Computed values

GGA-PBEsol predicts that the (10-10) MgYAl4 surface (space group P-3m1) (thickness t = 9.5 Å) has an electron work function of 3.50 eV. rVV10 gives the (11-20) Hf2ZrC2N surface (space group P3m1) (thickness t = 9.8 Å) an electron work function of 3.66 eV. r²SCAN predicts that Mo substituting for Nb in NbNi5 (space group F-43m) (substitution level 1/4) has a density of states within about 0.4 eV of the Fermi energy of 0.849 states/eV per atom. HSE gives a (001) film of Fe4Al3 (about 10 Å thick ({100} on the underlying cubic axes), with In for the outermost Al) (remark: doubtful) an electron work function of 3.89 eV. DFT-LDA predicts that a neutral Co antisite on the Sc site in ScCoBN (space group P4/nmm) (32-atom simulation cell) has a density of states within about 0.4 eV of the Fermi energy of 0.472 states/eV per atom, a spin polarisation near the Fermi level of -7.89 % and a highest spin magnetic moment among all atomic sites of 2.035 μ_B. HSE gives a neutral As vacancy (site 6 of 6) in Ga5Al3As6Sb2 (space group Pm) (32-atom cell) (remark: doubtful: a missing or small moment may come from starting with too little spin, or none) a calculated ε(lowest unoccupied) − ε(highest occupied) of 0.000 eV, a total magnetic moment per cell of 0.000 μ_B and a highest spin magnetic moment among all atomic sites of 0.000 μ_B. HSE predicts that a neutral Al vacancy in a sheet of NaAlP2Se6 (40-atom cell, from the pure elements) (remark: doubtful: it includes the strain energy of another functional's geometry) has an energy of formation of 5.81 eV. r²SCAN predicts that the (110) disilicon carbide surface (space group I4_1/amd) (thickness t = 6.9 Å) has an electron work function of 5.07 eV. DFT-LDA predicts that Zn3PBrI2 (space group Pm) has a calculated largest eigenvalue gap in the neighborhood of the Fermi level of 1.600 eV and a calculated ε(lowest unoccupied) − ε(highest occupied) of 1.600 eV. vdW-DF3-opt2 gives a neutral La interstitial in CaLa2Zn (space group P4/mmm) (32-atom cell, from the pure elements) (remark: doubtful: it includes the strain energy of another functional's geometry) an energy of formation of 1.25 eV. TASK gives a neutral vacant Te site (site 3 of 3) in MgHg3Te4 (space group Pmn2_1) (32-atom simulation cell) a calculated largest eigenvalue gap in the neighborhood of the Fermi level of 1.210 eV and a calculated ε(lowest unoccupied) − ε(highest occupied) of 1.210 eV. GGA-PBEsol predicts that a neutral Sb vacancy (4-fold site) in K2NaInSb2 (space group Cmce) (24-atom cell, from the pure elements) (remark: doubtful) has an energy of formation of 1.82 eV. GGA-PBEsol predicts that the (001) AlSn4 surface (space group Ccce) (thickness t = 6.6 Å) has an electron work function of 4.17 eV. r2SCAN+rVV10 gives S substituting for O (site 6 of 6) in SrO6Br2 (space group Cc) (1 in 24) (remark: doubtful: it includes the strain energy of another functional's geometry) an energy of substitution of 1.92 eV. GGA-PBEsol predicts that HfCuZn (space group P-6m2) has a density of states within about 0.4 eV of the Fermi energy of 0.656 states/eV per atom. HSE gives MoPt4 (space group I4/mmm) a calculated bandgap energy of 0.00 eV. GGA-PBEsol predicts that Ge substituting for N (site 4 of 6) in SrMoN3 (space group P1) (substitution level 1/18) has an energy of substitution of 4.34 eV. r²SCAN gives P substituting for Te (next to 3 Re) in TaRe3S4Te4 (space group R3m) (substitution level 1/16) a density of states within about 0.4 eV of the Fermi energy of 0.382 states/eV per atom. HSE gives Au8CuSn2 (space group C2/m) a calculated bandgap energy of 0.00 eV. r2SCAN+D3(BJ) gives Ge substituting for Al in AlSnO3 (space group P-31m) (substitution level 1/6) an energy of substitution of 4.87 eV. HSE12 predicts that a neutral Pt antisite on the Zr site in Zr2V3Pt (space group P6_3/mmc) (36-atom simulation cell) has a density of states within about 0.4 eV of the Fermi energy of 0.521 states/eV per atom. r²SCAN gives PdFe5Pt (space group Cm) (remark: doubtful: it includes the strain energy of another functional's geometry) an E_mix (ref. PdPt6 and PdFe6, both C2/m) of -87.84 meV atom⁻¹. optB86b-vdW predicts that a neutral Fe antisite on the Pt site (next to 5 Ni and 8 Pt) in FePtNi (space group P4mm) (24 atoms per supercell, pure elements as reference) (remark: doubtful: it includes the strain energy of another functional's geometry) has an energy of formation of -0.08 eV. SOGGA predicts that Ag substituting for Sn in a sheet of SnAt2 (substitution level 1/12) has an electron work function of 5.36 eV.